- monoclinic NiHf2GeSi in #12: r²SCAN unsigned quadrupole coupling constant (QCC) of Ge 37.4 MHz, maximum germanium nuclear quadrupole resonance (NQR) frequency 6.19 MHz, main component V_zz of the EFG tensor at Si 3.60 ×10²¹ V/m², electric field gradient asymmetry η at the silicon nucleus 0.33
- TlIn2AlF6 in P-1: r²SCAN first-neighbor distance r(Al–F) 1.79 Å, first-neighbor distance r(In–F) 2.49 Å, first-neighbor distance r(Tl–F) 2.84 Å